- fluorinated bixbyite In$_{2}$O$_{3}$(111) at a bridging F coverage of 3.4 nm⁻², surface In atom (bonded to 5 O, and to O of the adsorbate; 1.6 Å below the adsorbate-free surface's top heavy atom) beside reacted acetylacetone (enol) (split into C5H7O2 (on In) and H (on O)), coverage 0.56 per nm²: HSE06 ΔSCF on r²SCAN+rVV10 geometries (remark: its lab check passed, but had no case like this; its calibration, in a metal, may not carry over; other products may be lower) In 3d5/2 core ionization energy (relative to the vacuum level of the surface with no adsorbate, calibrated using one experimental peak) 450.02 eV